* Ru2Ni5Ge2Si2 (space group P3m1, No. 156): r²SCAN density of electronic states g(E) within roughly 0.4 eV on either side of the Fermi level 0.554 states/eV per atom